Calculated properties

HSE06 on r2SCAN geometries gives an In atom (bonded to 6 O; 2.94 Å from the defect) at interstitial H (charge +1; as a hydroxyl; nearest metals Ga at 2.4 Å, In at 2.6 Å, In at 2.7 Å, In at 2.9 Å and In at 3.0 Å) in amorphous 1:2:1 indium-gallium-zinc oxide (remark: such values missed their lab check, which had only other elements; a learned potential made the glass) a QCC C_Q for In-115 of -120 MHz.